First-principles data

compound & symmetry & case & functional & remark & result \\
\hline
ordered SnS$_{0.5}$Se$_{0.5}$Te & Cm & - & rVV10 & - & formation enthalpy -0.15 eV per atom \\
Hf2ZrTi2N5 & R3m & -1.5% biaxial strain in the (0001) plane & PET-OMat-S (machine-learned potential) & - & average volume per atom 10.8 Å3/atom \\
LiSbCr$_4$O$_8$ & Imm2 & - & GGA-PBEsol & doubtful & direction-averaged hole mass m$_h$ (harmonic mean) 1.890 m_0 \\
CuCo2 & P-6m2 & on the lattice of RhCo2 & GGA-PBE & - & DOS near E$_F$ (about ±0.4 eV) 0.960 states/eV per atom; spin polarisation near the Fermi level -63.91 %; largest single-site spin moment (m$_{max}$) 1.697 μB \\
Hg$_2$Cd$_4$SSe$_5$ & P3m1 & - & mBJ & - & theoretical minimum direct band gap 0.978 eV \\
Li2TaNbO6 & R-3 & at 6 GPa & GGA-PBE & - & conduction-band effective mass 0.64 m_0 \\
ordered SnNCl$_{0.75}$Br$_{0.25}$ & - & two-dimensional structure & GGA-PBEsol & doubtful & ionization potential 6.55 eV \\
CuAu-ordered AlGaAs2 & P-4m2 & -3% biaxial strain in the (110) plane & HSE & - & theoretical minimum direct band gap 1.748 eV \\